Simulation summary

compound, space group, case, method, remark, result
Ru2Pd2SbAs, P-4m2, -, GGA-PBEsol, -, density of states within about 0.4 eV of the Fermi level 0.561 states/eV per atom; shear modulus (Hill average) 58.44 GPa; Young's modulus (Hill average) 158.3 GPa; energy of mixing from RuPdSb and RuPdAs in the F-43m structure 9.397 meV/atom; Poisson's ratio (Hill average) 0.355; longitudinal speed of sound in a polycrystal 5.086 km/s
TaWMo2Se8, Imm2, "substitutional Al on the Mo site (AlMo), 1 of 4 replaced", r2SCAN+D3(BJ)-ATM, "doubtful: the cells may differ in a second way, such as a distortion that only some of them made, so their differences needn't come from the stated change", density of states within about 0.4 eV of the Fermi level 0.481 states/eV per atom
(0 0 1) yttrium hypocarbide surface, Fd-3m, film 12.8 angstroms in thickness, r2SCAN+SOC, -, density of states within about 0.2 eV of the Fermi level 0.664 states/eV per atom
CaAg4P2, P42/mnm, -, r²SCAN, -, density of states within about 0.4 eV of the Fermi level 0.150 states/eV per atom